[r²SCAN] Al2InBeAsTeSe3 (space group P1, no. 1): elastic shear modulus = 28 GPa, tensile modulus = 69 GPa
[r²SCAN] (111)-oriented AlZnRh2 surface (space group Fm-3m, no. 225): surface energy σ = 2.45 J/m^2
[r²SCAN] Pt3Co4 (space group Cmmm, no. 65): elastic shear modulus = 94 GPa, tensile modulus = 248 GPa
[the study of a magnetic slab (r2SCAN)] RbMnZnAs2 (space group I-4m2): increase in the most magnetic element's local moment at the surface = -0.01 μB
[r²SCAN] MgHf2N3 (space group C2/m): bulk elastic modulus = 232 GPa
[r²SCAN] Ca3B2N4 (space group Pm-3m): elastic shear modulus = 45 GPa, tensile modulus = 116 GPa
[r²SCAN] (010)-oriented RuYSi2 surface (space group Cmcm, no. 63): electron work function = 4.62 eV
[r2SCAN+rVV10] CsAgHfTe3 (space group P21/m), (011) surface: surface energy σ = 0.44 J/m^2